{"compound": "Sc₃Ga", "space_group": "#221", "method": "TPSS", "DOS within ~0.2 eV of E_F [states/eV per atom]": 1.646, "mean Fermi speed [10⁵ m/s]": 1.959}
{"compound": "ZrAl3-type Pd₃In", "space_group": "#139", "system": "+0.5% strain applied along the [001] axis", "method": "PBEsol", "remark": "doubtful: the average over energy may be far from the value at the Fermi level itself, and can even change the other way", "DOS within ~0.2 eV of E_F [states/eV per atom]": 0.507}
{"compound": "CaSr₂RhO₅", "space_group": "#71", "method": "r2SCAN", "DOS within ~0.2 eV of E_F [states/eV per atom]": 0.279}
{"compound": "BaLaFe2O5", "space_group": "P4/mmm", "system": "spins ferromagnetic", "method": "PBEsol", "DOS within ~0.2 eV of E_F [states/eV per atom]": 0.415, "spin polarisation of the electronic states near the Fermi level [%]": -37.03, "maximum site-projected spin moment [μB]": 3.076}
{"compound": "Y₂NiAl₄Ge₂", "space_group": "#139", "method": "optPBE-vdW", "DOS within ~0.2 eV of E_F [states/eV per atom]": 0.362}
{"compound": "La₂Cu₂AlInGa₄", "space_group": "#25", "system": "under biaxial strain of +1.5% in the (100) plane, other dimensions fixed", "method": "vdW-DF-C09", "DOS within ~0.2 eV of E_F [states/eV per atom]": 0.296}
{"compound": "WCo₂Ni", "space_group": "#123", "method": "LDA", "remark": "doubtful: the average over energy may be far from the value at the Fermi level itself, and can even change the other way", "DOS within ~0.2 eV of E_F [states/eV per atom]": 0.509}
{"compound": "Cs₂IrF₆", "space_group": "#225", "system": "(111)-plane biaxial strain: +1%", "method": "PBEsol", "DOS within ~0.2 eV of E_F [states/eV per atom]": 0.909, "spin polarisation of the electronic states near the Fermi level [%]": -99.54, "maximum site-projected spin moment [μB]": 0.489, "strain energy per atom [meV atom⁻¹]": 0.271, "avg. in-plane stress (+ = tension) [GPa]": 0.231}
{"compound": "CuAlOSe", "space_group": "#129", "method": "rev-vdW-DF2", "DOS within ~0.2 eV of E_F [states/eV per atom]": 0.257}
{"compound": "SrCuGe₃", "space_group": "#107", "method": "PBEsol", "DOS within ~0.2 eV of E_F [states/eV per atom]": 0.233}
{"compound": "Ti₆Ge₂Pt", "space_group": "#189", "method": "HSE06", "DOS within ~0.2 eV of E_F [states/eV per atom]": 0.623, "Hill shear modulus [GPa]": 72.67, "Hill Young's modulus E_H [GPa]": 188.0, "C11 [GPa]": 258.6, "C12 [GPa]": 104.4, "C13 [GPa]": 121.7}
{"compound": "Hf₂NbTe₆", "space_group": "#12", "method": "LDA", "DOS within ~0.2 eV of E_F [states/eV per atom]": 0.534}
{"compound": "In₄Bi", "space_group": "#164", "method": "r2SCAN+D3(BJ)", "DOS within ~0.2 eV of E_F [states/eV per atom]": 0.405}
{"compound": "TaVPt₄Ni₂", "space_group": "#21", "method": "r2SCAN", "DOS within ~0.2 eV of E_F [states/eV per atom]": 0.573, "spin polarisation of the electronic states near the Fermi level [%]": 33.12, "maximum site-projected spin moment [μB]": 1.250}
{"compound": "Co₂Zn₂GaSn", "space_group": "#38", "method": "r2SCAN", "DOS within ~0.2 eV of E_F [states/eV per atom]": 0.503}
{"compound": "CuNiO₂", "space_group": "#98", "system": "under biaxial strain of +3% in the (100) plane, other dimensions fixed", "method": "r2SCAN", "DOS within ~0.2 eV of E_F [states/eV per atom]": 0.670, "avg. in-plane stress (+ = tension) [GPa]": 12.33}
{"compound": "Zr₄C₂PSe", "space_group": "#187", "system": "constrained to the Ti₄C₂PSe lattice", "method": "HSE06", "DOS within ~0.2 eV of E_F [states/eV per atom]": 0.277, "Hill shear modulus [GPa]": 191.9, "Hill Young's modulus E_H [GPa]": 496.9, "C11 [GPa]": 557.5, "C12 [GPa]": 279.7, "C13 [GPa]": 332.4}
{"compound": "Mn₂S₃", "space_group": "#167", "system": "(0001)-plane biaxial strain: -0.5%", "method": "PBEsol", "DOS within ~0.2 eV of E_F [states/eV per atom]": 0.544, "maximum site-projected spin moment [μB]": 2.047, "strain energy per atom [meV atom⁻¹]": 0.463, "avg. in-plane stress (+ = tension) [GPa]": -0.879}
{"compound": "Lu₂FeO₄", "space_group": "#139", "system": "constrained to the La₂FeO₄ lattice", "method": "PBEsol+SOC", "DOS within ~0.2 eV of E_F [states/eV per atom]": 0.313, "maximum site-projected spin moment [μB]": 2.763, "maximum absolute m_orb over all atomic sites [μB]": 0.042}
{"compound": "RhCo5Ir3", "space_group": "Imm2", "method": "EV93", "DOS within ~0.2 eV of E_F [states/eV per atom]": 1.558, "spin polarisation of the electronic states near the Fermi level [%]": -0.60, "maximum site-projected spin moment [μB]": 1.473}
{"compound": "Ru₂Ir₃Co", "space_group": "#38", "system": "+1% strain applied along the [100] axis", "method": "LDA", "DOS within ~0.2 eV of E_F [states/eV per atom]": 1.109, "spin polarisation of the electronic states near the Fermi level [%]": 0.89, "maximum site-projected spin moment [μB]": 0.592}
{"compound": "HfPd4Al3", "space_group": "R-3m", "system": "-2% biaxial strain in the (0001) plane", "method": "PBEsol", "DOS within ~0.2 eV of E_F [states/eV per atom]": 0.516, "strain energy per atom [meV atom⁻¹]": 7.950, "avg. in-plane stress (+ = tension) [GPa]": -3.998}
{"compound": "HfTiSe₂Te₂", "space_group": "#156", "system": "pressurized to 1.5 GPa", "method": "LDA", "DOS within ~0.2 eV of E_F [states/eV per atom]": 0.349}
{"compound": "Ru₇Ga₃", "space_group": "#12", "method": "GAM", "DOS within ~0.2 eV of E_F [states/eV per atom]": 0.873}